DFT results

Calculations on HF2⁻-mediated Si–O bond scission in aqueous SiF3-OSn(OH)3 (a molecular model of tin silicate) (3 added explicit waters, c(etchant) = 1 mol/L, along the associative path) with PBE0-D3(BJ)/SMD//B3LYP-D4 (remark: this method missed its lab check; in ωB97M-V/SMD it lies below a neighboring minimum, so is no barrier from that side; includes the metal's uptake of water; the metal may hold too few waters; forms with a further bridge, which can be much lower, were left out) yield a ΔG‡ of TS4 measured from the separated reactants at 25 °C (step with 2 H transfers) of -51.8 kJ/mol.